- R32 Ni3S2(10-11) on Ia-3 Mg3P2(110), fit 2: r²SCAN+rVV10 with HSE06 band edges (remark: this method failed a lab check: a barrier's change between two metals on one substrate) n-type barrier height 0.807 eV, p-type barrier height 1.42 eV
- Hf-terminated SrHfO3 (101)/Cd (0001) interface: r²SCAN+rVV10 with HSE06 band edges n-type barrier height 2.61 eV
- 1L α-In2Se3 (octahedral In down) supported on TaN (110): r²SCAN+rVV10 with HSE06 band edges (remark: the sheet didn't stay whole; this method failed a lab check: a barrier's change between two contacts, against spectra) n-type barrier height -0.0389 eV, p-type barrier height 1.58 eV
- Cmcm ScGe(010) on P42/mbc PdSe(001): r²SCAN+rVV10 with HSE06 band edges (remark: this method failed a lab check: a barrier's change between two metals on one substrate) n-type barrier height 0.0919 eV, p-type barrier height 0.816 eV
- orthorhombic Y3GaO6 (110) contacted by hexagonal PtSb (10-10), fit 2: r²SCAN+rVV10 with HSE06 band edges (remark: this method failed a lab check: a barrier's change between two metals on one substrate) n-type barrier height 2.51 eV, p-type barrier height 2.92 eV
- half-Heusler VFeSb (110) contacted by hexagonal Re (0001): r²SCAN+rVV10 with HSE06 band edges (remark: this method failed a lab check: a barrier's change between two metals on one substrate) n-type barrier height 0.536 eV, p-type barrier height 0.909 eV
- rhombohedral RbTmO2 (10-14) contacted by hexagonal Cr2AlC (10-10): r²SCAN+rVV10 with HSE06 band edges (remark: this method failed a lab check: a barrier's change between two metals on one substrate; 4f levels left out) n-type barrier height 1.76 eV, p-type barrier height 3.36 eV
- cubic TiPtSn (100) contacted by cubic TiN (100), fit 2: r²SCAN+rVV10 with HSE06 band edges (remark: this method failed a lab check: a barrier's change between two metals on one substrate) n-type barrier height 0.681 eV, p-type barrier height 0.525 eV
- Au on a CdTe (110) substrate: r²SCAN with HSE06 band edges (remark: this method failed a lab check: a barrier's change between two contacts on one III–V crystal; this method failed a lab check: a barrier's change between two nitrides or other such compounds on Si or Ge) n-type barrier height 0.293 eV, p-type barrier height 0.950 eV; vs lab value: Au on CdTe: Schottky barrier for electrons 0.71 eV (300 K, vacuum cleaved, C-V), Schottky barrier for holes 0.6 eV (single crystal, (100) face, as-deposited electroless contact, HNO3-HBr-tartaric acid etch and washing, photoemission current spectra)
- Mg on a BeTe (001) substrate: r²SCAN with HSE06 band edges (remark: this method failed a lab check: a barrier's change between two contacts on one III–V crystal; this method failed a lab check: a barrier's change between two nitrides or other such compounds on Si or Ge) n-type barrier height 1.91 eV, p-type barrier height 0.503 eV
- orthorhombic Si2N2O (010) contacted by face-centered cubic Ag (111): r²SCAN+rVV10 with HSE06 band edges (remark: this method failed a lab check: a barrier's change between two metals on one substrate) n-type barrier height 4.31 eV, p-type barrier height 2.34 eV
- trigonal CaZn2P2 (10-11) contacted by cubic SrTl (110): r²SCAN+rVV10 with HSE06 band edges (remark: this method failed a lab check: a barrier's change between two metals on one substrate) n-type barrier height 0.591 eV, p-type barrier height 0.905 eV
- Fm-3m Al(100) on P4/nmm ThOSe(001): r²SCAN+rVV10 with HSE06 band edges (remark: this method failed a lab check: a barrier's change between two metals on one substrate) n-type barrier height -0.264 eV, p-type barrier height 1.57 eV
- zircon-type ZrSiO4 (100) contacted by hexagonal Be (0001): r²SCAN+rVV10 with HSE06 band edges (remark: this method failed a lab check: a barrier's change between two metals on one substrate) n-type barrier height 1.58 eV, p-type barrier height 4.91 eV
- Fm-3m Pt(110) on P63/mmc TlInS2(10-12), fit 2: r²SCAN+rVV10 with HSE06 band edges (remark: this method failed a lab check: a barrier's change between two metals on one substrate) n-type barrier height -0.132 eV, p-type barrier height 0.916 eV
- rhombohedral CdCN2 (01-12) contacted by bcc Mo (110): r²SCAN+rVV10 with HSE06 band edges (remark: this method failed a lab check: a barrier's change between two metals on one substrate) n-type barrier height 1.49 eV, p-type barrier height 2.11 eV
- rhombohedral Ba3Nb2O8 (0001) contacted by hexagonal C (0001): r²SCAN+rVV10 with HSE06 band edges (remark: this method failed a lab check: a barrier's change between two metals on one substrate) n-type barrier height 4.70 eV, p-type barrier height 1.49 eV
- Pnma NiSi(001) on Cmcm InPO4(011): r²SCAN+rVV10 with HSE06 band edges (remark: this method failed a lab check: a barrier's change between two metals on one substrate) n-type barrier height 1.73 eV, p-type barrier height 2.80 eV
- tetragonal La2O2Te (101) contacted by hexagonal WC (10-10), fit 2: r²SCAN+rVV10 with HSE06 band edges (remark: this method failed a lab check: a barrier's change between two metals on one substrate) n-type barrier height 2.63 eV, p-type barrier height -0.00844 eV
- antifluorite Na2Te (110) contacted by tetragonal CoPt (100), fit 2: r²SCAN+rVV10 with HSE06 band edges (remark: this method failed a lab check: a barrier's change between two metals on one substrate) n-type barrier height 1.11 eV, p-type barrier height 1.61 eV
- monolayer PtSe2 on Ru(11-20): r²SCAN+rVV10 with HSE06 band edges (remark: the sheet didn't stay whole; this method failed a lab check: a barrier's change between two contacts, against spectra) n-type barrier height 1.67 eV, p-type barrier height 0.0681 eV
- monolayer SnSe2 on Au(100): r²SCAN+rVV10 with HSE06 band edges (remark: this method failed a lab check: a barrier's change between two contacts, against spectra) n-type barrier height 0.0282 eV, p-type barrier height 1.41 eV
- half-Heusler LiZnP (110) contacted by tetragonal ZrAl3 (101): r²SCAN+rVV10 with HSE06 band edges (remark: this method failed a lab check: a barrier's change between two metals on one substrate) n-type barrier height 0.783 eV, p-type barrier height 1.07 eV
- orthorhombic SrCaSn (001) contacted by α-Al (111): r²SCAN+rVV10 with HSE06 band edges (remark: this method failed a lab check: a barrier's change between two metals on one substrate) n-type barrier height 0.384 eV, p-type barrier height 0.235 eV
- trigonal BaMg2As2 (10-11) contacted by tetragonal SrGa4 (103): r²SCAN+rVV10 with HSE06 band edges (remark: this method failed a lab check: a barrier's change between two metals on one substrate) n-type barrier height 0.441 eV, p-type barrier height 1.13 eV
- monoclinic ScAl3N4 (010) [wurtzite (11-20)] contacted by CsCl-type NdZn (110): r²SCAN+rVV10 with HSE06 band edges (remark: this method failed a lab check: a barrier's change between two metals on one substrate; 4f levels left out) n-type barrier height 1.96 eV, p-type barrier height 3.08 eV
- cubic SrS (100) contacted by hexagonal Zr (10-11): r²SCAN+rVV10 with HSE06 band edges (remark: this method failed a lab check: a barrier's change between two metals on one substrate) n-type barrier height 0.544 eV, p-type barrier height 2.87 eV
- proustite Ag3AsS3 (11-20) contacted by cubic TiRu (100): r²SCAN+rVV10 with HSE06 band edges (remark: this method failed a lab check: a barrier's change between two metals on one substrate) n-type barrier height 1.47 eV, p-type barrier height 0.309 eV
- Fd-3m MgCu2(111) on Ima2 Sr2In2O5(100): r²SCAN+rVV10 with HSE06 band edges (remark: this method failed a lab check: a barrier's change between two metals on one substrate) n-type barrier height 0.206 eV, p-type barrier height 2.09 eV
- 1L GeSe supported on Pd (111): r²SCAN+rVV10 with HSE06 band edges (remark: the sheet didn't stay whole; this method failed a lab check: a barrier's change between two contacts, against spectra) n-type barrier height 0.877 eV, p-type barrier height 0.993 eV
- rhombohedral MgTiO3 (0001) contacted by body-centered tetragonal In (101): r²SCAN+rVV10 with HSE06 band edges (remark: this method failed a lab check: a barrier's change between two metals on one substrate) n-type barrier height 1.71 eV, p-type barrier height 3.55 eV
- TiGe2 on AlGaAs2(001): r²SCAN with HSE06 band edges (remark: this method failed a lab check: a barrier's change between two contacts on one III–V crystal; this method failed a lab check: a barrier's change between two nitrides or other such compounds on Si or Ge) n-type barrier height 0.813 eV, p-type barrier height 0.926 eV